wurtzite GaN (P63mc) by r2SCAN (remark: signs depend on the cell's orientation) => Pockels coefficient r33 0.56 pm/V, Pockels coefficient r13 -0.31 pm/V, Pockels coefficient r51 -0.04 pm/V
orthorhombic SrAl2(PO4)2F2 (P212121) by r2SCAN (remark: signs depend on the cell's orientation) => Pockels coefficient r63 0.39 pm/V, Pockels coefficient r41 -0.34 pm/V, Pockels coefficient r52 0.16 pm/V
half-Heusler TiPtSn by r2SCAN (remark: signs depend on the cell's orientation) => Pockels coefficient r41 -1.36 pm/V
MgZnSe2 (P3m1) by r2SCAN and r2SCAN+rVV10 (remark: signs depend on the cell's orientation) => Pockels coefficient r22 1.51 pm/V, Pockels coefficient r33 0.75 pm/V, Pockels coefficient r13 -0.67 pm/V, Pockels coefficient r51 -0.49 pm/V
tetragonal Ag2ScInS4 (I-4) by r2SCAN (remark: signs depend on the cell's orientation) => Pockels coefficient r63 -5.95 pm/V, Pockels coefficient r41 -5.84 pm/V, Pockels coefficient r13 0.52 pm/V, Pockels coefficient r51 0.48 pm/V
AgB4O6F (C2) by r2SCAN (remark: signs depend on the cell's orientation) => Pockels coefficient r22 1.31 pm/V, Pockels coefficient r61 -1.26 pm/V, Pockels coefficient r12 -0.90 pm/V, Pockels coefficient r43 -0.47 pm/V, Pockels coefficient r63 0.38 pm/V, Pockels coefficient r52 0.24 pm/V
hexagonal Ho3CuSiS7 (P63) by r2SCAN (remark: signs depend on the cell's orientation) => Pockels coefficient r33 -1.31 pm/V, Pockels coefficient r13 0.87 pm/V, Pockels coefficient r51 0.04 pm/V, Pockels coefficient r41 -0.01 pm/V
α-aluminum phosphate by r2SCAN (remark: signs depend on the cell's orientation) => Pockels coefficient r11 -0.28 pm/V, Pockels coefficient r41 -0.03 pm/V
tetragonal AuAsO4 (I-4) by r2SCAN (remark: signs depend on the cell's orientation) => Pockels coefficient r51 4.11 pm/V, Pockels coefficient r41 -3.67 pm/V, Pockels coefficient r13 2.70 pm/V, Pockels coefficient r63 -1.90 pm/V
tetragonal Cu6TaVS8 (P-4m2) by r2SCAN (remark: signs depend on the cell's orientation) => Pockels coefficient r51 0.35 pm/V, Pockels coefficient r13 0.33 pm/V
rhombohedral Ti2FeNiSb2 (R3m) by r2SCAN (remark: signs depend on the cell's orientation) => Pockels coefficient r33 1.86 pm/V, Pockels coefficient r13 1.34 pm/V, Pockels coefficient r22 1.22 pm/V, Pockels coefficient r51 1.09 pm/V
orthorhombic Ba2MgAsP (Cmc21) by r2SCAN and r2SCAN+rVV10 (remark: signs depend on the cell's orientation) => Pockels coefficient r33 -3.75 pm/V, Pockels coefficient r23 2.44 pm/V, Pockels coefficient r42 2.37 pm/V, Pockels coefficient r13 1.44 pm/V, Pockels coefficient r51 1.22 pm/V